Relaxed structures from a DFT study of an O vacancy holding one H in amorphous In-W-Zn oxide (In:W:Zn = 3:1:2)

They can include metastable forms and reference structures, such as a clean host or a free molecule. Learned potentials proposed many of the starting structures, and made any amorphous part.

A periodic cell (HIn30O94W10Zn20, charge +1), relaxed in r2SCAN:
155
Lattice="12.6643 0 0 0 12.6643 0 0 0 12.6643" pbc="T T T"
O 6.886 4.046 0.051
O 8.832 0.442 0.184
W 2.452 2.797 0.204
O 2.018 4.633 0.209
Zn 5.242 0.925 0.332
O 10.453 8.794 0.274
O 3.287 1.038 0.42
In 7.975 2.284 0.397
In 2.05 12.01 0.441
O 5.364 11.667 0.458
W 4.806 7.588 0.681
O 8.133 10.015 0.755
In 7.865 5.742 0.853
Zn 0.305 5.086 1.245
O 9.556 4.651 1.425
O 4.339 5.821 1.38
O 0.57 10.406 1.431
O 3.259 8.178 1.532
Zn 10.213 12.582 1.464
In 1.23 8.379 1.63
O 11.932 3.346 1.705
In 5.448 3.974 1.688
O 6.211 1.939 1.768
O 1.682 2.591 1.798
O 8.449 7.47 1.79
W 9.439 8.953 1.786
In 6.283 10.294 1.823
O 9.351 2.188 2.201
O 5.825 8.054 2.167
O 1.148 6.393 2.425
W 10.45 3.554 2.591
O 1.99 12.464 2.602
O 6.904 5.188 2.686
O 9.898 10.724 2.702
O 11.505 0.483 2.765
O 10.648 8.194 2.959
O 7.277 11.913 3.001
In 3.121 5.815 3.079
In 0.114 11.559 3.1
O 3.934 3.726 3.245
O 7.901 9.382 3.234
O 11.054 5.482 3.326
O 4.73 10.28 3.29
In 2.691 1.901 3.462
Zn 3.45 11.59 3.476
H 1.315 8.917 3.571
In 6.46 1.045 3.687
In 6.836 7.002 3.691
O 4.32 0.686 3.955
W 8.591 10.955 4.138
O 10.789 3.112 4.388
O 4.81 6.212 4.395
Zn 0.953 7.562 4.435
W 10.621 6.775 4.471
O 6.79 2.851 4.647
O 8.867 6.992 4.597
O 9.234 12.562 4.585
In 11.045 0.923 4.818
O 1.429 2.534 4.913
In 5.267 4.202 4.983
O 2.1 6.188 5.008
O 12.06 11.566 4.995
O 11.885 7.98 5.145
In 5.277 9.495 5.087
O 7.044 10.811 5.324
O 2.339 11.323 5.289
O 6.532 7.965 5.525
O 9.422 9.886 5.483
Zn 1.723 4.353 5.638
Zn 4.37 0.393 5.895
O 6.362 0.602 5.981
O 10.793 5.716 5.969
Zn 3.773 6.648 6.068
O 3.591 4.277 6.233
O 3.521 8.762 6.225
In 11.473 10.074 6.258
Zn 8.171 8.597 6.388
O 4.708 11.096 6.392
O 9.464 1.986 6.487
In 10.912 3.562 6.592
O 11.867 1.429 6.681
In 7.43 2.402 6.674
W 2.623 10.325 6.729
In 1.225 1.791 6.902
O 3.259 1.357 7.028
O 6.304 4.243 6.958
O 0.951 9.614 6.971
O 0.359 3.9 7.064
W 6.657 11.571 7.105
O 8.291 12.134 7.423
O 8.515 7.163 7.614
O 11.043 8.654 7.735
O 4.648 6.393 7.767
O 6.926 9.867 7.755
O 0.167 6.347 7.94
In 6.815 6.074 7.954
O 11.123 11.481 7.993
In 10.454 6.538 8.068
In 9.957 0.657 8.164
In 4.316 4.145 8.182
O 9.932 4.495 8.237
O 2.749 11.312 8.203
O 5.722 12.422 8.456
O 8.007 2.005 8.709
O 2.256 3.902 8.747
In 0.296 8.35 8.773
O 1.349 0.946 8.939
W 0.756 4.855 8.879
In 3.57 0.687 8.973
Zn 10.378 9.983 9.095
O 4.796 2.425 9.312
O 2.289 8.365 9.372
In 0.079 11.99 9.506
Zn 8.799 3.625 9.572
In 4.277 7.453 9.571
O 6.421 7.557 9.571
O 12.193 3.897 9.727
O 7.137 4.724 9.704
Zn 7.139 9.356 9.651
O 11.357 0.987 9.835
In 7.01 0.58 9.917
O 11.273 7.258 9.989
O 12.249 9.989 9.992
Zn 0.207 2.118 10.102
O 4.623 9.604 10.104
O 8.957 12.491 10.076
O 4.372 5.161 10.189
O 1.341 5.869 10.309
O 9.029 9.432 10.35
O 4.226 12.371 10.715
Zn 7.206 6.334 10.823
O 6.698 11.039 10.825
In 5.684 3.585 10.899
Zn 9.832 7.825 11.208
Zn 2.321 8.862 11.248
Zn 10.06 1.005 11.295
O 9.428 2.973 11.424
Zn 12.546 6.757 11.386
W 4.824 10.807 11.426
Zn 2.969 5.527 11.46
O 6.434 1.645 11.571
O 1.389 2.292 11.561
O 0.726 11.927 11.553
O 8.947 6.185 11.689
O 3.659 7.387 11.688
In 8.712 11.128 11.739
Zn 10.277 4.604 12
In 12.19 10.23 12.149
O 0.671 8.364 12.25
O 3.075 10.42 12.175
O 10.685 11.562 12.425
O 11.792 5.524 12.532
O 6.191 6.659 12.465
O 4.232 3.314 12.573
O 5.385 9.236 12.618

A periodic cell (HIn30O94W10Zn20, charge +1), relaxed in HSE06:
155
Lattice="12.6643 0 0 0 12.6643 0 0 0 12.6643" pbc="T T T"
O 6.881 4.045 0.056
O 8.876 0.475 0.156
W 2.452 2.781 0.199
O 2.021 4.604 0.196
Zn 5.238 0.931 0.33
O 10.429 8.767 0.299
O 3.276 1.025 0.387
In 7.962 2.282 0.395
O 5.377 11.67 0.446
In 2.046 12.003 0.431
W 4.809 7.607 0.704
O 8.139 10.052 0.759
In 7.861 5.743 0.865
Zn 0.319 5.086 1.238
O 4.319 5.841 1.398
O 0.573 10.397 1.431
Zn 10.242 12.563 1.437
O 9.563 4.69 1.468
O 3.256 8.219 1.481
In 1.24 8.376 1.63
O 11.929 3.354 1.736
In 5.441 3.989 1.68
O 6.208 1.948 1.769
O 1.702 2.573 1.792
O 8.397 7.504 1.769
W 9.412 8.955 1.787
In 6.303 10.326 1.82
O 9.352 2.221 2.183
O 5.793 8.047 2.195
O 1.182 6.391 2.423
W 10.446 3.567 2.6
O 1.994 12.455 2.58
O 6.891 5.189 2.674
O 9.893 10.716 2.713
O 11.524 0.465 2.756
O 10.583 8.181 2.972
O 7.298 11.949 3.029
In 3.134 5.782 3.102
In 0.133 11.551 3.089
O 3.945 3.722 3.246
O 7.883 9.418 3.225
O 4.757 10.315 3.272
O 11.068 5.482 3.352
In 2.696 1.913 3.467
H 1.3 8.895 3.546
Zn 3.46 11.61 3.471
In 6.45 1.064 3.688
In 6.812 6.98 3.696
O 4.318 0.709 3.961
W 8.606 10.965 4.136
O 10.758 3.104 4.388
O 4.825 6.172 4.412
Zn 0.936 7.505 4.407
W 10.596 6.766 4.474
O 8.843 6.95 4.58
O 9.278 12.543 4.606
O 6.784 2.846 4.668
In 11.078 0.915 4.786
O 1.451 2.531 4.919
In 5.268 4.184 5.01
O 2.124 6.173 5.008
O 12.078 11.539 4.974
O 11.87 7.958 5.113
In 5.297 9.535 5.059
O 7.063 10.831 5.329
O 2.36 11.318 5.284
O 6.514 7.99 5.486
O 9.422 9.883 5.471
Zn 1.742 4.345 5.668
Zn 4.377 0.401 5.903
O 6.365 0.612 5.992
O 10.77 5.724 5.973
Zn 3.802 6.672 6.069
O 3.543 8.777 6.202
O 3.61 4.241 6.252
In 11.472 10.082 6.252
Zn 8.144 8.593 6.379
O 4.73 11.104 6.378
O 9.467 2.004 6.547
O 11.876 1.424 6.631
In 10.908 3.564 6.597
In 7.432 2.4 6.689
W 2.638 10.32 6.712
In 1.215 1.777 6.894
O 3.229 1.324 7.036
O 6.314 4.24 6.975
O 0.975 9.614 6.959
O 0.349 3.89 7.071
W 6.664 11.579 7.102
O 8.286 12.141 7.42
O 8.504 7.156 7.605
O 11.071 8.654 7.717
O 4.657 6.39 7.778
O 6.927 9.887 7.754
In 6.818 6.061 7.979
O 0.163 6.344 7.951
O 11.125 11.479 7.995
In 10.445 6.547 8.065
In 9.953 0.638 8.159
In 4.318 4.15 8.196
O 9.949 4.51 8.242
O 2.782 11.287 8.181
O 5.735 12.425 8.447
O 7.968 2.013 8.722
O 2.249 3.935 8.731
In 0.312 8.354 8.76
O 1.338 0.915 8.933
W 0.75 4.86 8.883
In 3.559 0.679 8.972
Zn 10.399 9.956 9.095
O 4.753 2.426 9.324
O 2.29 8.341 9.381
In 0.053 11.989 9.526
Zn 8.784 3.634 9.556
In 4.283 7.447 9.579
O 6.42 7.55 9.575
O 12.208 3.888 9.721
O 7.119 4.723 9.714
Zn 7.137 9.355 9.652
O 11.349 0.987 9.822
In 7.004 0.575 9.915
O 11.255 7.273 9.979
O 12.266 9.985 9.989
Zn 0.216 2.107 10.092
O 4.637 9.596 10.13
O 8.947 12.506 10.072
O 4.377 5.145 10.191
O 1.327 5.859 10.311
O 9.03 9.443 10.348
O 4.238 12.347 10.691
Zn 7.168 6.321 10.849
O 6.701 11.043 10.835
In 5.674 3.57 10.898
Zn 9.815 7.829 11.214
Zn 10.021 1.08 11.251
Zn 2.34 8.849 11.261
O 9.41 3.01 11.423
Zn 12.53 6.766 11.379
W 4.834 10.807 11.428
Zn 2.972 5.534 11.463
O 6.435 1.646 11.563
O 1.381 2.28 11.573
O 0.711 11.917 11.563
O 8.923 6.193 11.704
O 3.677 7.38 11.685
In 8.724 11.14 11.729
Zn 10.263 4.636 12.015
In 12.2 10.215 12.152
O 3.09 10.436 12.169
O 0.672 8.367 12.258
O 10.677 11.498 12.445
O 11.798 5.53 12.536
O 6.177 6.662 12.497
O 4.226 3.299 12.581
O 5.392 9.239 12.635

A periodic cell (In30O95W10Zn20), relaxed in r2SCAN:
155
Lattice="12.6643 0 0 0 12.6643 0 0 0 12.6643" pbc="T T T"
O 6.889 4.042 0.072
O 2.03 4.629 0.14
O 8.919 0.465 0.203
W 2.453 2.802 0.196
Zn 5.229 0.947 0.347
O 10.438 8.766 0.295
O 3.269 1.032 0.424
In 7.989 2.276 0.432
In 1.973 12.042 0.446
O 5.389 11.687 0.462
W 4.793 7.607 0.694
O 8.14 10.017 0.762
In 7.863 5.745 0.863
Zn 0.333 5.115 1.224
O 0.603 10.525 1.254
O 9.548 4.636 1.422
O 4.317 5.854 1.395
Zn 10.364 12.538 1.425
O 3.248 8.246 1.457
O 11.946 3.343 1.693
In 5.429 3.996 1.698
In 1.207 8.454 1.685
O 6.214 1.953 1.787
O 1.695 2.638 1.798
O 8.421 7.467 1.829
W 9.436 8.944 1.803
In 6.301 10.304 1.824
O 9.39 2.18 2.231
O 5.804 8.071 2.181
O 1.195 6.407 2.349
W 10.477 3.563 2.597
O 2 12.476 2.64
O 11.667 0.286 2.742
O 6.888 5.199 2.699
O 9.896 10.692 2.719
O 10.644 8.164 2.968
O 7.301 11.948 3.018
In 3.078 5.853 3.105
O 7.886 9.393 3.249
In 0.266 11.267 3.222
O 3.917 3.745 3.256
O 11.061 5.462 3.332
O 4.768 10.311 3.297
Zn 3.453 11.577 3.444
In 2.667 1.877 3.457
O 1.161 9.317 3.588
In 6.449 1.069 3.71
In 6.847 7.023 3.687
O 4.325 0.695 3.96
W 8.597 10.982 4.139
O 10.834 3.064 4.379
O 4.785 6.238 4.396
W 10.627 6.767 4.482
O 8.874 6.973 4.614
O 9.312 12.554 4.598
In 11.187 0.86 4.725
O 6.768 2.876 4.676
Zn 1.022 7.852 4.76
O 1.442 2.588 4.909
In 5.237 4.227 4.986
O 2.055 6.289 5.048
In 5.282 9.499 5.087
O 12.082 11.563 5.077
O 11.803 7.995 5.223
O 7.032 10.839 5.325
O 2.347 11.445 5.36
O 6.535 7.967 5.53
O 9.39 9.898 5.502
Zn 1.696 4.422 5.636
Zn 4.352 0.392 5.892
O 6.351 0.615 5.988
O 10.797 5.68 5.968
Zn 3.764 6.67 6.08
O 3.564 4.342 6.248
O 3.513 8.789 6.182
In 11.433 10.077 6.278
Zn 8.166 8.607 6.405
O 4.7 11.092 6.409
O 9.426 2.023 6.548
O 11.869 1.451 6.631
In 10.906 3.54 6.576
In 7.395 2.422 6.708
W 2.628 10.362 6.728
In 1.23 1.824 6.886
O 0.975 9.569 6.925
O 3.271 1.389 7.031
O 6.27 4.267 6.975
O 0.36 3.919 7.072
W 6.654 11.58 7.105
O 8.284 12.145 7.43
O 8.521 7.158 7.608
O 4.649 6.435 7.776
O 11.034 8.665 7.764
O 6.928 9.875 7.757
O 0.167 6.363 7.929
In 6.811 6.093 7.969
O 11.104 11.498 8.013
In 10.46 6.535 8.065
In 9.941 0.674 8.156
In 4.31 4.168 8.194
O 9.948 4.493 8.248
O 2.718 11.314 8.228
O 5.707 12.43 8.448
O 7.933 2.026 8.745
O 2.253 3.91 8.765
In 0.309 8.352 8.772
O 1.345 0.982 8.911
W 0.754 4.869 8.879
In 3.562 0.708 8.978
Zn 10.376 9.992 9.116
O 4.782 2.441 9.327
O 2.3 8.398 9.381
In 0.071 12.017 9.465
Zn 8.793 3.631 9.566
In 4.29 7.504 9.568
O 6.435 7.579 9.577
O 12.204 3.918 9.748
O 7.143 4.747 9.713
Zn 7.119 9.395 9.672
O 11.348 1.025 9.809
In 6.988 0.561 9.939
O 11.271 7.257 9.995
O 12.267 9.994 9.954
Zn 0.209 2.129 10.103
O 4.665 9.645 10.093
O 8.958 12.515 10.075
O 4.397 5.162 10.185
O 1.346 5.905 10.289
O 9.024 9.441 10.361
O 4.255 12.405 10.716
Zn 7.197 6.353 10.84
O 6.715 11.076 10.831
In 5.705 3.584 10.907
Zn 9.83 7.832 11.211
Zn 10.05 1.047 11.27
Zn 2.316 8.847 11.28
O 9.411 2.989 11.421
Zn 2.982 5.549 11.426
Zn 12.544 6.766 11.399
W 4.807 10.828 11.447
O 0.735 11.974 11.469
O 6.45 1.646 11.598
O 1.378 2.267 11.571
O 8.945 6.195 11.702
O 3.679 7.4 11.663
In 8.713 11.146 11.746
Zn 10.264 4.61 12.002
In 12.223 10.237 12.088
O 3.07 10.459 12.143
O 0.669 8.353 12.258
O 10.69 11.518 12.384
O 11.804 5.494 12.51
O 6.193 6.67 12.479
O 4.246 3.299 12.585
O 5.395 9.258 12.617

A periodic cell (HIn30O94W10Zn20, net moment 1 μB), relaxed in r2SCAN:
155
Lattice="12.6643 0 0 0 12.6643 0 0 0 12.6643" pbc="T T T"
O 5.448 9.246 0.012
O 8.851 0.458 0.126
O 6.868 4.038 0.117
W 2.443 2.758 0.206
Zn 5.216 0.932 0.322
O 3.27 1.008 0.339
O 2.039 4.612 0.348
O 10.492 8.789 0.285
O 5.528 11.701 0.338
In 7.925 2.25 0.426
In 2.042 11.952 0.442
O 8.277 10.117 0.703
W 4.786 7.644 0.79
In 7.876 5.738 0.914
Zn 0.288 5.021 1.275
O 0.566 10.338 1.343
Zn 10.231 12.628 1.419
O 4.349 5.898 1.538
O 3.207 8.298 1.49
O 9.57 4.723 1.592
In 1.155 8.312 1.634
O 1.58 2.425 1.727
O 8.372 7.57 1.745
In 6.478 10.355 1.706
O 6.147 1.887 1.805
O 11.942 3.36 1.815
In 5.42 3.937 1.778
W 9.476 8.971 1.829
O 9.375 2.182 2.148
O 5.725 8.222 2.343
O 1.152 6.304 2.504
O 1.99 12.29 2.557
O 11.588 0.452 2.683
W 10.43 3.529 2.666
O 6.883 5.173 2.692
O 10.168 10.673 2.753
O 10.63 8.065 2.948
In 0.009 11.388 3.007
O 7.892 12.292 3.128
In 3.085 5.707 3.199
O 8.037 9.562 3.158
O 5.398 11.283 3.203
O 3.751 3.647 3.255
In 2.429 1.724 3.465
O 11.12 5.45 3.475
Zn 3.452 11.459 3.511
In 6.247 0.855 3.698
In 6.721 6.923 3.739
H 3.603 9.646 3.901
O 4.111 0.738 4.061
Zn 0.854 7.52 4.249
W 8.827 11.099 4.191
O 10.738 3.06 4.452
O 4.815 6.04 4.497
W 10.574 6.771 4.51
O 8.798 6.873 4.539
O 6.56 2.764 4.648
In 5.297 9.746 4.725
In 11.584 0.93 4.78
O 0.948 1.769 4.84
O 12.339 11.45 4.991
O 9.803 12.368 4.977
In 4.992 3.996 5.099
O 2.179 6.446 5.069
O 11.906 7.99 5.112
O 7.238 10.896 5.283
O 6.39 8.141 5.376
O 2.425 11.327 5.433
O 9.502 9.725 5.474
Zn 4.25 0.325 5.948
O 6.282 0.561 5.96
Zn 4.005 6.94 6.045
Zn 1.564 5.005 6.136
O 10.771 5.782 6.071
In 11.492 10.032 6.218
O 3.287 4.123 6.309
Zn 8.061 8.638 6.311
O 4.812 11.073 6.341
O 3.564 8.792 6.487
O 9.316 2.123 6.694
In 7.277 2.358 6.697
In 10.816 3.57 6.655
O 11.768 1.454 6.845
In 1.206 1.876 6.931
W 2.647 10.307 6.858
O 6.11 4.181 7.016
O 3.237 1.405 7.074
O 0.305 3.896 7.05
O 0.944 9.658 7.099
W 6.656 11.565 7.085
O 8.259 12.226 7.433
O 8.372 7.142 7.514
O 11.075 8.569 7.731
O 6.996 9.862 7.716
O 4.601 6.341 7.79
O 0.463 6.298 7.928
In 10.048 0.603 8.033
In 6.755 5.992 8.02
O 11.148 11.408 7.964
In 10.296 6.58 8.089
In 4.201 4.119 8.223
O 9.845 4.553 8.3
O 2.868 11.296 8.326
O 5.707 12.395 8.436
O 7.634 2.147 8.788
O 2.145 3.795 8.849
In 0.315 8.306 8.776
O 1.322 0.91 8.934
In 3.524 0.679 9.005
W 0.737 4.847 9.039
Zn 10.394 9.928 9.045
O 4.63 2.444 9.419
O 2.283 8.298 9.464
In 0.072 11.945 9.497
Zn 8.701 3.594 9.559
In 4.262 7.423 9.607
O 6.408 7.533 9.595
Zn 7.141 9.328 9.605
O 12.089 3.875 9.739
O 11.359 0.94 9.829
O 7.088 4.772 9.791
In 6.973 0.55 9.915
O 11.287 7.161 9.975
O 12.235 9.934 9.986
O 8.957 12.553 10.003
Zn 0.181 2.085 10.087
O 4.663 9.559 10.118
O 4.311 5.165 10.232
O 9.06 9.387 10.309
O 1.317 5.785 10.48
O 4.285 12.351 10.701
O 6.751 10.991 10.752
In 5.669 3.565 10.917
Zn 7.155 6.372 10.922
Zn 10.023 1.076 11.229
Zn 9.85 7.817 11.239
Zn 2.35 8.847 11.315
O 9.38 3.001 11.425
W 4.873 10.796 11.412
O 1.416 2.391 11.492
Zn 12.495 6.75 11.458
O 0.77 11.864 11.514
O 6.416 1.644 11.582
Zn 3.013 5.522 11.613
In 8.781 11.15 11.635
O 8.934 6.195 11.737
O 3.696 7.381 11.772
Zn 10.245 4.602 11.988
In 12.169 10.192 12.119
O 0.678 8.314 12.239
O 3.142 10.418 12.177
O 10.721 11.588 12.377
O 4.223 3.333 12.637
O 11.754 5.49 12.584
O 6.183 6.697 12.594

A periodic cell (HIn30O94W10Zn20, net moment 1 μB), relaxed in HSE06:
155
Lattice="12.6643 0 0 0 12.6643 0 0 0 12.6643" pbc="T T T"
O 5.43 9.234 0
O 8.883 0.485 0.122
O 6.871 4.035 0.12
W 2.448 2.749 0.207
Zn 5.218 0.924 0.328
O 3.264 1.004 0.325
O 2.04 4.59 0.317
O 10.463 8.791 0.32
O 5.492 11.685 0.329
In 7.921 2.25 0.422
In 2.055 11.945 0.427
O 8.26 10.142 0.708
W 4.774 7.636 0.782
In 7.865 5.744 0.929
Zn 0.297 5.019 1.262
O 0.572 10.334 1.361
Zn 10.266 12.598 1.399
O 4.332 5.905 1.533
O 3.205 8.296 1.465
O 9.559 4.75 1.639
In 1.163 8.31 1.636
O 1.622 2.441 1.743
O 8.338 7.596 1.74
In 6.448 10.329 1.68
O 6.151 1.894 1.806
O 11.935 3.373 1.844
In 5.415 3.943 1.755
W 9.443 8.984 1.843
O 9.382 2.215 2.142
O 5.713 8.21 2.319
O 1.181 6.298 2.498
O 2.024 12.288 2.537
O 11.613 0.427 2.683
W 10.424 3.546 2.677
O 6.851 5.189 2.687
O 10.129 10.685 2.754
O 10.571 8.082 2.967
In 0.079 11.404 3.019
In 3.104 5.7 3.203
O 8.008 9.594 3.16
O 5.424 11.283 3.186
O 7.906 12.343 3.201
O 3.787 3.66 3.259
In 2.454 1.73 3.476
O 11.123 5.466 3.49
Zn 3.491 11.47 3.495
In 6.259 0.892 3.71
In 6.71 6.938 3.731
H 3.662 9.61 3.92
O 4.133 0.753 4.061
W 8.835 11.117 4.188
Zn 0.84 7.444 4.258
O 10.719 3.062 4.456
O 4.82 6.056 4.501
W 10.552 6.769 4.516
O 8.783 6.853 4.529
O 6.597 2.771 4.672
In 5.337 9.775 4.722
In 11.593 0.926 4.754
O 0.965 1.763 4.832
O 12.348 11.435 4.98
O 9.83 12.351 4.987
In 5.056 4.029 5.085
O 2.176 6.376 5.073
O 11.889 7.971 5.093
O 7.251 10.912 5.299
O 6.401 8.158 5.356
O 2.448 11.299 5.404
O 9.504 9.739 5.47
Zn 4.262 0.327 5.951
O 6.282 0.579 5.977
Zn 1.628 4.869 6.09
O 10.738 5.786 6.065
Zn 3.999 6.94 6.051
In 11.486 10.041 6.213
O 3.368 4.076 6.294
Zn 8.061 8.643 6.313
O 4.832 11.072 6.34
O 3.553 8.787 6.505
In 7.284 2.363 6.716
In 10.815 3.576 6.659
O 11.765 1.435 6.809
O 9.32 2.143 6.775
W 2.654 10.304 6.839
In 1.178 1.822 6.929
O 0.309 3.871 7.04
O 6.144 4.207 7.014
O 3.19 1.357 7.072
O 0.958 9.663 7.09
W 6.671 11.577 7.084
O 8.259 12.246 7.434
O 8.382 7.148 7.53
O 11.095 8.577 7.724
O 7.01 9.89 7.726
O 4.614 6.342 7.794
In 10.076 0.577 8.015
In 6.764 6.007 8.031
O 0.351 6.297 7.962
O 11.159 11.399 7.975
In 10.311 6.59 8.092
In 4.232 4.124 8.217
O 9.88 4.568 8.308
O 2.877 11.288 8.295
O 5.721 12.394 8.43
O 7.561 2.184 8.804
O 2.164 3.875 8.795
In 0.322 8.322 8.767
O 1.311 0.884 8.942
In 3.512 0.674 8.998
W 0.723 4.854 9.023
Zn 10.412 9.903 9.06
O 4.595 2.445 9.415
Zn 8.692 3.607 9.534
O 2.272 8.26 9.468
In 0.056 11.94 9.53
In 4.263 7.418 9.604
O 6.402 7.535 9.6
Zn 7.144 9.331 9.61
O 12.117 3.845 9.72
O 11.351 0.929 9.821
O 7.077 4.779 9.79
In 6.966 0.561 9.906
O 11.242 7.199 9.99
O 12.253 9.933 9.999
O 8.932 12.567 10.009
Zn 0.187 2.067 10.095
O 4.649 9.55 10.125
O 4.327 5.153 10.223
O 9.053 9.412 10.321
O 1.288 5.774 10.468
O 4.272 12.327 10.674
O 6.734 10.991 10.767
In 5.669 3.549 10.9
Zn 7.126 6.36 10.936
Zn 9.992 1.12 11.198
Zn 9.817 7.836 11.264
Zn 2.349 8.83 11.318
O 9.368 3.026 11.415
Zn 12.47 6.76 11.447
W 4.866 10.792 11.396
O 1.406 2.366 11.521
O 0.749 11.862 11.54
O 6.412 1.641 11.578
Zn 3.004 5.514 11.58
In 8.774 11.168 11.642
O 8.906 6.208 11.762
O 3.699 7.367 11.761
Zn 10.225 4.633 11.988
In 12.174 10.184 12.139
O 3.138 10.421 12.162
O 0.668 8.318 12.252
O 10.71 11.547 12.379
O 4.22 3.32 12.631
O 11.754 5.491 12.582
O 6.163 6.684 12.605

A periodic cell (HIn30O94W10Zn20, charge -1), relaxed in r2SCAN:
155
Lattice="12.6643 0 0 0 12.6643 0 0 0 12.6643" pbc="T T T"
O 6.826 4.089 0.016
O 11.797 5.401 0.022
O 5.43 9.276 0.041
O 9.05 0.606 0.183
O 3.29 1.118 0.232
W 2.435 2.852 0.153
O 2.006 4.691 0.209
Zn 5.246 0.977 0.334
O 10.409 8.742 0.297
In 2.049 12.057 0.316
In 8.02 2.37 0.414
O 5.432 11.725 0.461
O 8.17 10.095 0.732
W 4.77 7.628 0.793
In 7.903 5.712 0.879
O 0.662 10.497 1.213
O 9.317 4.187 1.27
O 3.187 8.346 1.341
Zn 0.27 4.829 1.401
Zn 10.411 12.556 1.407
O 4.252 5.888 1.524
O 1.671 2.637 1.745
O 11.739 3.058 1.726
In 5.421 4.01 1.683
In 1.113 8.437 1.701
O 6.231 1.986 1.773
O 8.33 7.502 1.787
W 9.384 8.956 1.798
In 6.373 10.386 1.84
O 5.703 8.078 2.317
O 2.112 12.567 2.388
O 9.254 1.977 2.578
O 11.756 0.283 2.677
W 10.336 3.371 2.698
O 6.91 5.177 2.678
O 9.964 10.685 2.703
O 1.016 5.356 3.045
O 10.53 8.102 2.972
In 0.415 11.381 3.1
O 7.467 12.053 3.071
O 10.603 5.355 3.231
In 3.055 5.585 3.235
O 7.908 9.466 3.218
O 3.929 3.578 3.276
O 4.872 10.47 3.287
In 2.603 1.776 3.411
Zn 3.292 11.434 3.437
H 1.929 10.246 3.542
In 6.426 1.096 3.705
In 6.755 6.938 3.736
O 4.306 0.64 3.941
Zn 0.782 7.237 3.913
W 8.739 11.058 4.154
O 10.92 3.021 4.447
W 10.503 6.704 4.43
O 4.809 6.072 4.461
In 11.628 0.863 4.71
O 6.736 2.884 4.724
O 8.785 7.043 4.708
O 9.612 12.499 4.698
O 1.09 1.647 4.778
O 11.903 7.793 5.025
In 5.377 9.632 5.044
O 12.239 11.425 4.981
In 5.104 4.078 5.096
O 2.168 6.53 5.107
O 7.17 10.869 5.341
O 6.453 7.986 5.526
O 9.482 9.838 5.466
O 2.409 11.557 5.588
Zn 4.323 0.364 5.856
Zn 1.561 4.952 5.949
O 10.746 5.634 5.913
O 6.363 0.61 5.98
Zn 3.89 6.917 6.031
O 3.338 4.146 6.242
O 3.612 8.897 6.208
In 11.544 9.957 6.184
Zn 8.158 8.601 6.338
O 4.808 11.137 6.433
In 10.888 3.51 6.603
O 9.359 2.099 6.719
O 11.835 1.407 6.77
In 7.324 2.4 6.774
In 1.291 1.838 6.852
W 2.677 10.375 6.853
O 3.34 1.416 7.048
O 0.374 3.873 6.983
O 6.144 4.237 7.031
O 1.009 9.648 7.073
W 6.704 11.617 7.118
O 8.327 12.223 7.448
O 8.48 7.159 7.588
O 4.612 6.419 7.745
O 11.107 8.558 7.697
O 7.007 9.903 7.749
O 0.25 6.284 7.911
O 11.177 11.38 7.923
In 10.121 0.592 8.02
In 6.775 6.08 7.987
In 10.419 6.53 8.047
In 4.214 4.15 8.183
O 9.933 4.526 8.239
O 2.877 11.261 8.385
O 5.756 12.446 8.469
O 7.64 2.17 8.832
O 2.173 3.843 8.806
In 0.339 8.28 8.803
O 1.384 0.911 8.862
In 3.607 0.672 8.984
W 0.717 4.837 8.976
Zn 10.41 9.923 9.033
O 4.648 2.47 9.395
O 2.321 8.32 9.419
In 0.13 11.927 9.394
Zn 8.747 3.646 9.514
In 4.304 7.453 9.593
O 6.444 7.567 9.584
Zn 7.138 9.381 9.645
O 12.126 3.82 9.69
O 7.127 4.816 9.733
O 11.396 0.916 9.771
O 12.261 9.936 9.94
In 7.019 0.556 9.972
Zn 0.24 2.038 10.04
O 11.311 7.173 10.007
O 8.992 12.544 10.042
O 4.345 5.183 10.146
O 4.74 9.599 10.123
O 9.072 9.419 10.309
O 1.273 5.822 10.393
O 4.344 12.373 10.726
O 6.78 11.052 10.834
In 5.706 3.58 10.864
Zn 7.167 6.373 10.914
Zn 10.065 1.123 11.184
Zn 9.847 7.821 11.2
O 9.415 3.016 11.301
Zn 2.347 8.788 11.332
O 0.754 11.939 11.406
O 1.311 2.388 11.538
Zn 3.015 5.543 11.496
Zn 12.481 6.697 11.547
W 4.875 10.794 11.466
O 6.473 1.664 11.615
O 8.964 6.192 11.729
O 3.716 7.37 11.691
In 8.787 11.156 11.687
Zn 10.273 4.556 12.033
In 12.237 10.21 12.069
O 3.11 10.445 12.088
O 0.656 8.325 12.223
O 10.713 11.482 12.406
O 4.218 3.423 12.566
O 6.175 6.699 12.564
